Simulation summary

[optB86b-vdW] 2L WSSe (SeWS–SWSe, AbA BcB stacking), out-of-plane pressure of 2 GPa, stacking labeled bottom to top, anions in uppercase (remark: not checked against measurements): calculated bandgap energy = 0.96 eV
[HSE06 on r²SCAN+rVV10 geometries] cation-substituted wurtzite AlN with 12.5 Mg and 12.5 Zr atoms per 100 cation sites and all dopants in every other cation layer perpendicular to the c axis, unstressed, Al36Mg6Zr6N48 simulation cell, collective (uniform) polarization switching through a layered hexagonal intermediate structure: calculated bandgap energy (at the transition state) = 2.44 eV
[HSE06 on r²SCAN+rVV10 geometries] polar orthorhombic (Pca21) HfO2 with Si on 3.12% of the cation sites and Ti on 3.12% of the cation sites, stress-free, one quasi-random Hf30SiTiO64 cell, lowest unconstrained path found for polarization reversal in 32 formula units: calculated bandgap energy (at the transition state) = 5.05 eV
[HSE06 on r²SCAN+rVV10 geometries] the head-to-tail 90° domain wall on (011) in polar orthorhombic (Pca21) Hf0.5Zr0.5O2, a twin that exchanges b and c, by the operation (a,c,b), cations ordered in planes that alternate along a (remark: not checked against measurements): calculated bandgap energy (of a single domain, on the supercell's k-mesh) = 5.72 eV, calculated bandgap energy (with the walls, on the supercell's k-mesh) = 5.66 eV, VBM shift relative to a single domain = 0.06 eV, CBM relative to the single-domain CBM = -0.01 eV, size of the potential step across the wall = 0.21 eV
[HSE06 on r²SCAN+rVV10 geometries] wurtzite-type ZnS with magnesium substituted on 8.33% of the cation sites, stress-free, single Zn44Mg4S48 special quasirandom structure, lowest-barrier path found without constraints for polarization reversal in 48 formula units: calculated bandgap energy (at the transition state) = 3.53 eV
[HSE06 on r²SCAN+rVV10 geometries] vacancy-compensated Sn-doped Zn0.67Mg0.33O in the layered hexagonal phase, kept flat, with 4.17% Sn and 4.17% vacancies per cation site, σ = 0, single SQS configuration, Zn28Mg16Sn2O48 (remark: this method missed its lab check): calculated bandgap energy (counting any defect levels) = 3.04 eV
[r²SCAN+rVV10] anatase-phase TiO2 in which 1 In and 1 Sb replace Ti atoms in a cell of 16 formula units, relaxed to zero stress, lowest-energy configuration sampled, SG P1 (remark: not checked against measurements): calculated bandgap energy = 2.62 eV
[r²SCAN+rVV10] antipolar orthorhombic (Pbca) HfO2 with La on 6.25% of the cation sites and compensating vacancies on 1.56% of the O sites, clamped to the polar phase's (111) plane at +3% biaxial strain, in its own lowest orientation, one quasi-random Hf30La2O63 cell (remark: not checked against measurements): calculated bandgap energy (counting any defect levels) = 4.59 eV
[DFT-LDA] a CuInP2S6-type monolayer of AgGaP2Se6, relaxed from a polar start (remark: not checked against measurements; it has no polar well): calculated bandgap energy = 0.99 eV
[HSE06 on r²SCAN+rVV10 geometries] Be/Ti co-doped rocksalt AlN with 16.7% Be and 16.7% Ti on the cation sites, σ = 0, single SQS configuration, Al32Be8Ti8N48 (remark: this method missed its lab check): calculated bandgap energy (counting any defect levels) = 2.20 eV
[DFT-LDA] Hf0.5Zr0.5O2 in the polar orthorhombic Pca2_1 phase, in-plane lattice fixed to the polar phase's (101) plane at +3% biaxial strain, most stable orientation of this phase, one Hf16Zr16O64 special quasirandom structure (remark: not checked against measurements): calculated bandgap energy = 3.87 eV
[GGA-PBEsol] rock-salt MgO with 2 Ti for Mg and 4 Li for Mg in 16 formula units, lowest arrangement found, stress-free, space group C2/m (remark: not checked against measurements): calculated bandgap energy = 3.26 eV